Calculated properties

Compound  Space group  System  Method  Result
Rb3CoCl5  P222_1  -  r2SCAN+U+rVV10  volume 28.2 Å³/atom
wurtz-stannite Cu2ZnGeTe4  -  -  r2SCAN  energy of formation -0.22 eV/atom
Ti2CH  Fd-3m  -  r2SCAN  net moment 0.00 μB/atom
Li4IrGa2  R-3m  -  r2SCAN  volume 14.6 Å³/atom
NH3Br  Cm  -  r2SCAN+D4  density 1.86 g/cm³
Ca2VReO6  P2_1/c  -  r2SCAN+U  largest atomic moment 1.40 μB; magnetisation 0.00 T; lead of parallel spins over the best other order -64 meV per magnetic atom
Gd2Mn2I  Cmcm  -  r2SCAN+rVV10  shear modulus 26.5 GPa; Young's modulus 66 GPa
CaIn4Cl6  P4/mnc  -  DD-r2SCANH with spin-orbit coupling  calculated band gap 2.94 eV
vanadium(IV) oxybromide (VOBr2)  Imm2  double counting: following, kelvin: 600  PBEsol+DMFT at 600 K, paramagnetic  gap of the paramagnet by DMFT 0.7 eV; paramagnet's largest lasting local moment along one axis by DMFT 1.1 μB; largest instantaneous local moment along one axis by DMFT 1.70 μB
VWN2  P6_3/mmc  no spin  r2SCAN  bulk modulus 345 GPa
Cs2NaMn3Sn3  P6/mmm  -  r2SCAN  density 3.77 g/cm³; energy above competing phases 666 meV/atom; cohesive energy 2.03 eV/atom; states at Fermi level 0.41 per eV per atom
TlSc2F7  C2/m  -  r2SCAN+rVV10  bulk modulus 21 GPa
Rb2CuGaI6  P1  -  r2SCAN+rVV10  volume 41.1 Å³/atom
VMn  Pm-3m  -  r2SCAN  energy of formation -0.22 eV/atom
MnTiO4  Pmmm  -  r2SCAN+U  net moment 0.00 μB/atom
NH3Se2Br2  P-1  -  r2SCAN+D4  density 3.80 g/cm³; energy above competing phases 121 meV/atom
W2CoNiSi2  Ama2  -  r2SCAN  net moment 0.00 μB/atom
TlYS2  R-3m  -  r2SCANh  calculated least direct gap 3.49 eV; calculated band gap with spin-orbit coupling 2.08 eV; density 5.66 g/cm³; energy above competing phases -33 meV/atom
double perovskite LiBa2ReO6  Fm-3m  -  PBE  density 6.82 g/cm³; energy above competing phases -72 meV/atom; cohesive energy 5.57 eV/atom
AuCdSn  F-43m  -  PBEsol  net moment 0.00 μB/atom
LiAgCrF6  C2  -  r2SCAN+U  largest atomic moment 2.20 μB; magnetisation 0.22 T; lead of parallel spins over the best other order 35 meV per magnetic atom
FeO(OH)·2H2O  P21  -  r2SCAN+rVV10  calculated least direct gap 2.55 eV
Mg3CoO4  Pm-3m  -  r2SCAN  energy of formation -2.49 eV/atom
Li4Ni9B6  C222  -  PBE  net moment 0.00 μB/atom